Crystal & Space group & Theory & Remark & Net magnetic moment [μB/atom] \\
\hline
Ba2BiGe2 & Pmn21 & r2SCAN meta-GGA & - & 0.00 \\
Co2ClF3 & P42/m & r²SCAN+U+rVV10 & - & 0.00 \\
HfMnMo2 & Cm & r2SCAN meta-GGA & - & 0.00 \\
pentaniobium trisilicide & P63/mcm & r2SCAN meta-GGA & - & 0.00 \\
Nb2O6Ru & P321 & r2SCAN meta-GGA & - & 0.00 \\
LiO3 & Imm2 & r²SCAN+rVV10 & - & 0.00 \\
B2Mo2Rh & Immm & r2SCAN meta-GGA & - & 0.00 \\
BaSc2Sn3 & P-1 & r2SCAN meta-GGA & the magnetic order is undecided & 0.04 \\
Te2Se2O3 & P-62c & r²SCAN+rVV10 & - & 0.00 \\
SnRu2Se4 & P1 & r²SCAN+rVV10 & - & 0.00 \\
CaPo4Y2 & Cmcm & r²SCAN+rVV10 & - & 0.00 \\
CaIrLa2O6 & R-3 & r2SCAN meta-GGA & the magnetic order is undecided & 0.10 \\